When a neutral C interstitial in Pd2AuIn in P4/mmm (32-atom cell) is calculated with PBEsol+DMFT, the largest screened d-shell local moment in the paramagnetic phase is 0.018 μB and the max. d-shell μ_inst is 0.777 μB.
When magnesium acetylide (MgC₂) in P4₂/mnm, #136 is calculated with r2SCAN+rVV10, the volume per atom is 13 Å³/atom.